DFT results

gas-phase dissociative ionization e⁻ + AlMe(NMe2) → AlMe + NMe2⁺ (rearranged) + 2 e⁻ by PBE0-D3(BJ)//ωB97X-D3(BJ) (remark: not checked against measurements) -> 0 K thermochemical threshold energy 8.29 eV
ferroelectric LiTaO3 (R3c), Co on Li's site, with the pure elements as reservoirs by r2SCAN with HSE06 band edges (remark: not checked against measurements) -> formation energy for E_F in the middle of the band gap 2.04 eV, ground-state defect charge for E_F − E_V = E_g/2 1 e
dissociation of adsorbed NH₂N into adsorbed NHN and H on Ir(100) by RPBE//rev-vdW-DF2 (remark: not checked against measurements) -> reaction energy relative to isolated adsorbed species, without coadsorbate interactions -0.40 eV
reaction Ru(hfac)2(CO)2* → Ru(hfac)2(CO)* + CO* on Ru(0001) precovered with 0.6 hfac per nm², 1.59 nm² cell, hfac: hexafluoroacetylacetonate by harmonic transition-state theory on RPBE//rev-vdW-DF2 (remark: an adsorbed state may be short-lived; may be too fast, as any rise to the separated fragments isn't counted; the reactant is unbound in this method, so this means little) -> log10 of the forward rate constant in s⁻¹ at 200 °C 13.0, log10 of the forward rate constant in s⁻¹ at 300 °C 13.1, log10 of the forward rate constant in s⁻¹ at 400 °C 13.1
monoclinic ZrO₂ (P2₁/c, monoclinic), defect pair of an aluminum-for-zirconium substitution and an aluminum-for-zirconium substitution, charge -1, spin 1/2, about C1 symmetry, nucleus: Al with 6 O at 1.88 to 2.01 Å, part of the defect, 1.92 Å from the atom with the most spin by PBEsol on HSE06 geometries (remark: this charge is never the stable one; the isotropic part lacks core polarization) -> ²⁷Al Fermi contact coupling A_iso -19.0 MHz, ²⁷Al anisotropic hyperfine constant b (A∥ = a + 2b) 0.82 MHz
VN (P6̄m2, hexagonal), vacancy-mediated indium diffusion, replacing vanadium, with a vanadium-site vacancy as its partner by optB86b-vdW on r2SCAN geometries (remark: the same calculation in r2SCAN missed its lab check; a structure wasn't relaxed in its final electronic state) -> diffusion activation energy at constant vacancy concentration 1.94 eV
hydrogen loss from adsorbed CH₃CCH₂ (CH₃CCH₂* → CH₃CCH* + H*) on the Si/Ti-terminated C54-TiSi₂(131) slab with bulk axes a < b < c by rev-vdW-DF2 -> TS C···H distance (bond cleavage) 1.43 Å, ν_imag of the transition state (magnitude, slab frozen) 775 1/cm, net Bader charge of the adsorbate at the transition state -1.73 e, ZPE(TS) − ZPE(reactant state) -0.10 eV
amorphous InGaZnO4 (cooled at 3 K/ps), O atom (bonded to 1 In, 1 Ga and 1 Zn at 1.85 to 2.10 Å), defect-free, quenched sample 6 by LAK on r2SCAN geometries (remark: such values missed their lab check; a learned potential made the glass) -> C_Q(¹⁷O) 4.86 MHz
amorphous In-Ga oxide (In:Ga = 1:2), O atom (bonded to 2 In and 1 Ga; 2.42 Å from the defect) at interstitial H (charge -1; as a hydroxyl; nearest metals Ga at 2.4 Å, Ga at 2.6 Å, In at 2.7 Å, Ga at 2.9 Å and In at 2.9 Å) by r2SCAN (remark: such values missed their lab check; a learned potential made the glass; metals trap two of the electrons, and in HSE06 such forms are almost never as stable as charge +1; includes a lasting rearrangement of the glass) -> C_Q(¹⁷O) 3.93 MHz, electric field gradient asymmetry parameter 0.23
HBr/Ge(100) at a coverage of 1.6 HBr per nm² (starting from the clean p(2×2) buckled-dimer surface), recoil ejection of Br from the surface, outermost Br coordinated to 1 Ge of the surface, kicked straight out along the normal, lateral cell area 1.28 nm², 0 K by r2SCAN -> length of the Br-Ge bond anchoring it to the surface prior to recoil 2.34 Å, Bader effective charge of the struck bromine atom before momentum transfer -0.46 e
the gas-phase ligand exchange SiH2I2 + Ga(CH3)3 → SiHI2CH3 + GaH(CH3)2 by PBE0-D3(BJ)//ωB97X-D3(BJ) (remark: not checked against measurements) -> reaction enthalpy ΔH_r (298 K) -25.1 kJ mol⁻¹
H-terminated Si₀.₅Ge₀.₅(100)-(2×1) (one H per dimer atom) after addition of 4.9 HCl per nm², recoil ejection of SiHCl2 from the surface, 1.22 nm² cell, 0 K, initial velocity along the outward normal given to the whole SiHCl₂ unit, which is anchored by 1 Si-Ge bond and whose Si sits 2.42 Å below the top atom by r2SCAN+rVV10 on r2SCAN geometries (remark: not checked against measurements) -> energy cost of removing a neutral SiHCl₂ group with both fragment and surface held rigid 2.83 eV
HfO₂ on In₂O₃ (both amorphous), In atom (bonded to 5 O at 2.08 to 2.21 Å and 1 N at 2.27 Å; bonded to the added N; 3.4 Å into the amorphous In2O3 from the interface) at an O vacancy with added N (charge +5; 1.6 Å into the amorphous In2O3 from the interface) in a stack by HSE06 (remark: one small model of the interface; includes a wider rearrangement of the stack; atoms move off their sites) -> net charge on In from ground-state IAO population analysis 1.22 e
α-cristobalite SiO₂(101) slab bearing 4.9 single silanols (≡Si-OH) per square nanometer of surface, band of the rock of CH3 bonded to C (the higher in wavenumber of 2 such; 2 modes per cell) at the reacting site after the step O-H* + Hf(MeCp)2Me(OMe) → O-Hf(MeCp)2Me* + MeOH, 1.6 nm² per periodic cell by PBEsol (remark: not checked against measurements; the product may have lower forms) -> infrared band strength per cell for out-of-plane polarisation 52 km/mol
SiH3SiHSiH3 adsorbed on Si-terminated PtSi(011) (axes b < a < c) precovered with 3.8 CH2CHCH2 per nm², slab cell with a surface area of 1.58 nm² by rev-vdW-DF2 (remark: this method missed its lab check on clean surfaces) -> E_f (vs. SiH₄(g), H₂(g)) -0.56 eV, shift in adsorption energy vs. the clean surface (positive if weaker) 0.60 eV
the reaction CHCHCCHO* + O* → CHCHCCO* + OH* on Rh(100) by harmonic transition-state theory on RPBE//rev-vdW-DF2 -> lg(k_f/s⁻¹) at 200 °C, site-normalised, unit coverages -1.5, lg(k_f/s⁻¹) at 300 °C, site-normalised, unit coverages 1.0, lg(k_f/s⁻¹) at 400 °C, site-normalised, unit coverages 2.8, base-10 logarithm of the per-site reverse rate constant in s⁻¹ at 300 °C and unit coverages -1.5